Calculated properties

According to optB88-vdW, C3Ta2W [I4/mmm, no. 139] has a DOS near EF (about ±0.2 eV) of 0.388 states/eV per atom.
At the PBE level, Co5Ru [P-3m1, no. 164] ((0001) in-plane biaxial strain of -3.6%) shows an a-axis lattice constant of 2.475 Å, a c of 24.74 Å, a mass density of 10.02 g/cm3, an average nearest-neighbor distance of 2.469 Å, a shortest bond length from Ru to its first coordination sphere of 2.475 Å and a distance from ruthenium to the furthest atom in its first coordination sphere of 2.689 Å.